Crystal  Symmetry  System  Method  Remark  Minimum principal component of the elastic dipole tensor, charge state +2, Fermi level at the valence band maximum (positive for expansion) [eV]  Median eigenvalue of Pij for q = +2 and EF = Ev (positive = lattice expansion) [eV]  Highest principal component of the elastic dipole tensor, P_max (charge state +2, Fermi level at the valence band maximum, positive for expansion of the host) [eV]
HfO2  Pca2_1  complex of hydrogen at an interstitial site and a nitrogen dopant on an oxygen site, most stable geometry for each charge state  DD-r2SCAN  not checked against measurements  4.8  8.5  15.2